compound; symmetry; case; theory; volume [Å³/atom]
tetragonal AuCu₅Sn₂; I4/mmm; -; DFT-PBEsol; 15
MoRh2Al; P4/mmm; -; DFT-PBEsol; 14
stannite Ag₂ZnSnS₄; -; -; DFT-HSE06; 23
rhombohedral V₆Mo; R3̄; +1.5% (0001) biaxial strain; MACE-MPA-0 (machine-learned potential); 14
orthorhombic MgPtO₃; Cmcm; -; DFT-r2SCAN; 10
cubic ScNi₄In; F4̄3m; -; SevenNet-0 (machine-learned potential); 14
trigonal RbLi₂ScSb₂; P3̄m1; -; DFT-PBEsol; 26
orthorhombic Sc₃Bi₂S; Immm; -; DFT-PBEsol; 23
trigonal RbK₂I₃; P3̄m1; -; PET-OMat-S (machine-learned potential); 48
orthorhombic RbAu₂PSe₄; I222; -; HISS+SOC; 30
rhombohedral In₄NAs₃; R3m; -; DFT-r2SCAN; 25
orthorhombic CaAg₂GeS₄; I222; -; DFT-PBEsol; 21